- formation of a CH3C(CH2)(CH3)N ligand from surface-bound Mo((CH3)3CN)2(N(CH3)2)2 with loss of H*, giving Mo(CH3C(CH2)(CH3)N)((CH3)3CN)(N(CH3)2)2* on Mo(321) with a 7.8 O/nm² precoverage, in-plane cell area 1.67 nm²: harmonic transition-state theory on RPBE//rev-vdW-DF2 (remark: the layer rearranges into a higher form than its reference, and a lower one may exist; may be too fast, as any rise to the separated fragments isn't counted) log10 of the reactive sticking coefficient at 300 °C, neglecting site blocking by the layer -31.4
- reaction Ru(CH2CHCHCH2)(PhEt)* → Ru(cyclo[C(CHCH3)CHCHCHCHCH])(CH2CHCHCH2)* + H* on Ru(0001), PhEt: ethylbenzene: harmonic transition-state theory on RPBE//rev-vdW-DF2 (remark: the barrier may be far too high, as the path may not begin at the reactant's lowest pose) log10 of the reaction probability per incident gas molecule at 300 °C -5.5
- H abstraction from BH3* forming BH2* and H* on Rh(111) functionalized with 1.9 acac per nm², 1.57 nm² cell, acac: acetylacetonate: harmonic transition-state theory on rev-vdW-DF2 (remark: this method missed its lab check on clean surfaces' barriers; any barrier to entering the layer is left out) log10 of the reactive sticking coefficient at 300 °C, neglecting site blocking by the layer 0.0
- the reaction Ir(CH2CHCH2)3* → Ir(CH2CHCH2)2* + CH2CHCH2* on Ir(111) precovered with 5.6 CO per nm², 1.61 nm² cell: harmonic transition-state theory on RPBE//rev-vdW-DF2 (remark: the barrier may be too high, as the path starts above the reactants' lowest state; any barrier to entering the layer is left out; no saddle was found on the path; may be too fast, as any rise to the separated fragments isn't counted) log10 of the reactive sticking coefficient at 300 °C, neglecting site blocking by the layer -18.1